Simulation summary

Compound & Symmetry & Theory & Hole mass (harmonic mean over directions) [m_e] \\
\hline
trigonal Ge2 Sb1 Sc1 Te5 & #156 & optB86b-vdW & 0.165 \\